Computed values

At the r2SCAN+rVV10 level, a-ZrO2-La2O3 (molar ratio 84.4:15.6) (remark: a learned potential made the glass) shows a density of 5.693 g/cm³, a Young's modulus of 116 GPa, a mean coordination of the cations of 6.58, a mean bond length of 2.244 Å and a formation energy of -3.70 eV/atom.
According to r2SCAN+rVV10, a-ZnO-HfO2 (molar ratio 77:23) (remark: a learned potential made the glass) has a density of 6.644 g/cm³, a Young's modulus of 97.0 GPa, a mean coordination of the cations of 4.63, a mean bond length of 2.019 Å and a formation energy of -2.18 eV/atom.
At the r2SCAN+rVV10 level, a-MgO-Al2O3-SiO2-Na2O (molar ratio 48.1:19.6:25.3:7) (remark: a learned potential made the glass) shows a density of 2.790 g/cm³, a Young's modulus of 99.3 GPa, a mean coordination of the cations of 4.50, a mean bond length of 1.932 Å and a formation energy of -2.99 eV/atom.
According to r2SCAN+rVV10, amorphous Ta74Ge26 oxide (remark: a learned potential made the glass) has a density of 6.701 g/cm³, a Young's modulus of 88.1 GPa, a mean coordination of the cations of 5.27, a mean bond length of 1.911 Å and a formation energy of -2.71 eV/atom.
At the r2SCAN+rVV10 level, amorphous Zr67Hf33 oxide (remark: a learned potential made the glass) shows a density of 6.859 g/cm³, a Young's modulus of 140 GPa, a mean coordination of the cations of 6.53, a mean bond length of 2.124 Å and a formation energy of -3.68 eV/atom.
At the r2SCAN+rVV10 level, a-TiO2-HfO2-Al2O3 (molar ratio 66.7:27.5:5.8) (remark: a learned potential made the glass) shows a density of 5.401 g/cm³, a Young's modulus of 132 GPa, a mean coordination of the cations of 5.79, a mean bond length of 1.982 Å and a formation energy of -3.39 eV/atom.
At the r2SCAN+rVV10 level, a-TiO2-HfO2-La2O3 (molar ratio 68:28.9:3.1) (remark: a learned potential made the glass) shows a density of 5.663 g/cm³, a Young's modulus of 118 GPa, a mean coordination of the cations of 5.98, a mean bond length of 2.038 Å and a formation energy of -3.45 eV/atom.
At the r2SCAN+rVV10 level, a-Hf0.62La0.38O0.78N0.69 (remark: a learned potential made the glass) shows a density of 8.225 g/cm³, a Young's modulus of 104 GPa, a mean coordination of the cations of 5.73, a mean bond length of 2.279 Å and a formation energy of -2.72 eV/atom.